DFT results

Within r2SCAN+rVV10, La-doped antipolar orthorhombic Pbca ZrO2 with 6.25% La on the cation sites and 1.56% charge-compensating O vacancies on the O sites (in-plane lattice fixed to the polar phase's (001) plane at +2% biaxial strain, most stable orientation of this phase, one Zr30La2O63 special quasirandom structure) (remark: not checked against measurements) is found to have an energy relative to the polar Pca21 film of -14.6 meV per formula unit.